Compound; Symmetry; Case; Method; Remark; Result
the aqueous oxidation of the Si-Si bond of SiH2(OH)-SiH2PH2 (a cluster model of phosphorus-doped silicon) by peracetic acid; -; 3 further explicit waters, etchant at 1 mol/L, multistep oxidation; LC-ωPBE-D3(BJ)/SMD//B3LYP-D4; this method missed its lab check; "Gibbs energy of the reactant complex relative to the separated reactants (25 °C) 15.5 kJ/mol; Gibbs energy of the intermediate relative to the separated reactants (adduct, 25 °C) 82.0 kJ/mol; Gibbs energy of the second transition state relative to the separated reactants (Si-O forms, Si-Si breaks and O-O breaks, 25 °C) 100.0 kJ/mol; Gibbs energy of the product complex relative to the separated reactants (25 °C) -515.3 kJ/mol"
gas-phase dissociative ionization e⁻ + TaCl(NMe2) → TaCl⁺ + NMe2 + 2 e⁻; -; -; PBE0-D3(BJ)//ωB97X-D3(BJ); "not checked against measurements; a ground state's spin is unsure"; thermochemical threshold energy at 0 K 11.57 eV
gas-phase reaction [Sb(OH)3]2 → 2 Sb(OH)3; -; -; a collision-limit estimate on ωB97M-V//PBE0-D3(BJ); not checked against measurements; log10 of an upper bound on the high-pressure rate constant in s⁻¹ (200 °C) 12.9
acetylacetonate species Ir(C₂H₄)(acac) adsorbed on the (111) face of iridium; -; acac: acetylacetonate; rev-vdW-DF2; -; "net Bader charge on the adsorbate -0.10 e; work function change on adsorption (one adsorbate per 1.61 nm²) -1.04 eV; highest harmonic wavenumber of the adsorbate 3109 cm-1"
NbOI₂-structured monolayer NbOBr₂; -; with +1% biaxial strain applied, after relaxing an initially polar structure; LDA; not checked against measurements; "valence band maximum relative to the vacuum above -5.812 eV; conduction band minimum relative to the vacuum above -5.099 eV"
a-Ga-Zn-O (Ga:Zn = 1:2) containing an H_i defect; -; q = +1, H attached to an O that binds Ga at 1.90 Å, Ga at 2.24 Å and Zn at 2.28 Å, with the second-nearest O 1.85 Å from H; r2SCAN; "a learned potential made the glass; this method's wavenumbers just missed their lab check"; "harmonic O-H stretch wavenumber 3436 cm-1; O-H bond length 0.979 Å; Bader charge of H 0.60 e"
reaction Ta(N(CH3)2)4(NH2)* → Ta(N(CH3)2)4(NH)* + H* on N-terminated ε-TaN(10-11); -; -; harmonic transition-state theory on r2SCAN+rVV10//rev-vdW-DF2; the same calculation in rev-vdW-DF2 missed its lab check on barriers; "log10 of the forward rate constant in s⁻¹ (200 °C) 6.6; log10 of the forward rate constant in s⁻¹ (300 °C) 7.7; log10 of the forward rate constant in s⁻¹ (400 °C) 8.5; log10 of the backward rate constant in s⁻¹ (300 °C, per site at unit coverages) -7.3"
amorphous In-Zn-O with In:Zn = 5:1; -; "In atom (bonded to 5 O; 3.72 Å from the defect) at an O vacancy (charge +2; the missing O was bonded to 1 In and 2 Zn; nearest metals In at 2.4 Å, Zn at 2.4 Å, Zn at 2.7 Å, In at 3.6 Å and In at 3.7 Å)"; HSE06 on r2SCAN geometries; "such values missed their lab check, which had only other elements; a learned potential made the glass"; quadrupole coupling C_Q of ¹¹⁵In 241 MHz
gas-phase dissociative electron attachment e⁻ + acnac → CH3C(O)CHC(CH3)NCH2 + H⁻; -; parent molecule: the neutral radical of the 4-methylamino-3-penten-2-onato ligand; PBE0-D3(BJ)//ωB97X-D3(BJ); not checked against measurements; thermochemical threshold energy at 0 K 1.44 eV
Al(CH3CH(CH2)CH3)(Me-amd) adsorbed on Al/Ir-terminated IrAl(110); -; Me-amd: N,N'-dimethylacetamidinate; rev-vdW-DF2; -; "shortest bond from adsorbate Al to surface Ir 2.44 Å; shortest bond from adsorbate Al to surface Al 2.92 Å; shortest bond from adsorbate N to surface Al 2.13 Å; longest Al-C bond length within the adsorbate 2.44 Å; longest C-C bond length within the adsorbate 1.53 Å; C-H bond length within the adsorbate 1.15 Å"
free-standing (111) slab of polar orthorhombic (Pca21) Hf₀.₅Zr₀.₅O₂ with 5 cation layers; -; polar c axis, alternating Hf/Zr planes, 2 × (O → 2 F) per 45 Å² surface cell on each side; r2SCAN+rVV10; not checked against measurements; "mean bond length of O bound to 4 cations (at the polarization's negative face) 2.19 Å; mean Bader charge of O bound to 4 cations (at the polarization's negative face) -1.35 e"
wurtzite ZnO; -; (0001) film at -1% biaxial strain, uniform polarization reversal through the layered hexagonal structure; r2SCAN+rVV10; "this method missed its lab check; real films switch at far lower fields"; "intrinsic coercive field from the path's steepest slope (forward) 34.5 MV/cm; intrinsic coercive field from the path's steepest slope (backward) 34.4 MV/cm"
the reaction CH3O* → CH3* + O* on Ni/Si-terminated NiSi(010) (axes b < a < c); -; -; harmonic transition-state theory on optB88-vdW//rev-vdW-DF2; the same calculation in rev-vdW-DF2 missed its lab check on barriers; "log10 of the forward rate constant in s⁻¹ (200 °C) 1.0; log10 of the forward rate constant in s⁻¹ (300 °C) 3.2; log10 of the forward rate constant in s⁻¹ (400 °C) 4.9; log10 of the backward rate constant in s⁻¹ (300 °C, per site at unit coverages) -7.9"
2H-tungsten diselenide; P6₃/mmc; Zn substitutional on W (Zn_W); r2SCAN+rVV10 with HSE06 band edges; -; "zero phonon line (hole capture at charge -2) 1.11 eV; relaxation energy (hole capture at charge -2) 0.04 eV; emission width at 300 K (hole capture at charge -2) 0.11 eV"
hydroxylated monoclinic ZrO₂(-111) surface (4.5 bridging OH/nm²); -; "surface Zr atom (bonded to 6 O, and to O of the adsorbate; 1.6 Å below the adsorbate-free surface's top heavy atom) beside reacted tBuCOOH (split into C5H9O2 (on Zr) and H (on O)), adsorbed at a surface density of 0.75 × 10¹⁴ per cm²"; PBEsol ΔSCF on r2SCAN+rVV10 geometries; "its lab check passed, but had no case like this; other products may be lower; less sure for a transition metal in a compound"; core-level Zr 3d5/2 binding-energy shift (relative to the substrate's own line) -0.02 eV
Si(nPr)Cl3 adsorbed on Si(100)-(2×1), with one OH and one H on each dimer, and every OH on the same side of the row; -; 0.85 intact molecules per nm²; ωB97M-V//r2SCAN+rVV10; not checked against measurements; adsorption energy (negative if bound) -0.56 eV
InGaZnO₄ in a low-density amorphous state at 4.75 g/cm³; -; "In atom (bonded to 5 O; 3.54 Å from the defect) at interstitial H (charge +1; as a hydroxyl; nearest metals Zn at 2.4 Å, In at 2.5 Å, Zn at 2.8 Å, Zn at 2.9 Å and Ga at 3.2 Å)"; r2SCAN; "not checked against measurements; a learned potential made the glass; includes a lasting rearrangement of the glass; without the cell's charged background, about 0.2 eV higher per unit of positive charge; with the core hole its sign may differ"; "initial-state In 1s binding-energy shift (relative to its element's mean in the defect-free film) 0.22 eV; initial-state In 1s binding-energy shift (relative to the same atom without the defect) 0.06 eV"
the gas-phase dissociative ionization e⁻ + BH2(NMe3) → BH(NMe3)⁺ + H + 2 e⁻; -; -; B2GP-PLYP-D3(BJ)//ωB97X-D3(BJ); not checked against measurements; thermochemical threshold energy at 0 K 9.63 eV
antipolar Pbca phase of Hf₀.₅Zr₀.₅O₂ with 12.5% of the cations replaced by Gd, another 6.25% by Ge and 3.12% of the O atoms removed for charge compensation; -; stress-free, Hf₁₃Zr₁₃Gd₄Ge₂O₆₂ SQS supercell, one configuration; r2SCAN; not checked against measurements; energy relative to the polar Pca21 phase 7.9 meV per formula unit
surface decomposition of RuH₂(PF₃)₂* to RuH(PF₃)₂* + H* on the Al termination of RuAl(100); -; -; harmonic transition-state theory on optB88-vdW//rev-vdW-DF2; the same calculation in rev-vdW-DF2 missed its lab check on barriers; "log10 of the forward rate constant in s⁻¹ (200 °C) -0.2; log10 of the forward rate constant in s⁻¹ (300 °C) 2.2; log10 of the forward rate constant in s⁻¹ (400 °C) 3.9; log10 of the backward rate constant in s⁻¹ (300 °C, per site at unit coverages) 6.4"
the gas-phase ion-pair formation e⁻ + HfCpH3 → HfH3⁺ + Cp⁻ + e⁻; -; -; B2GP-PLYP-D3(BJ)//ωB97X-D3(BJ); not checked against measurements; thermochemical threshold energy at 0 K 10.59 eV
HI(ads) on clean Ru(0001); -; 0.99 intact molecules per nm²; rev-vdW-DF2; at best metastable, as a reacted form is lower in r2SCAN+rVV10; shortest bond from adsorbate I to surface Ru 2.68 Å
hafnia; Pca2₁; F substitutional on O (F_O), charge 0, spin 1/2, on the O site with 3 Hf at a mean 2.10 Å, about C1 symmetry, nucleus: Hf with 7 O at 2.06 to 2.25 Å, 3.16 Å from the atom with the most spin; DD-PBE0 on HSE06 geometries; "hardly checked against measurements for such a metal; this charge is never the stable one; the electron may be partly the host's own; the orbital term is left out, and may be large; the isotropic part lacks core polarization"; "isotropic ¹⁷⁷Hf hyperfine coupling a -4.79 MHz; axial ¹⁷⁷Hf hyperfine coupling b (A∥ = a + 2b) 8.26 MHz"
H₂S(ads) on clean Re(0001); -; 0.95 intact molecules per nm²; RPBE; "the same calculation in r2SCAN+rVV10 missed its lab check; at best metastable, as a reacted form is lower in r2SCAN+rVV10"; adsorption energy (negative if bound) -0.49 eV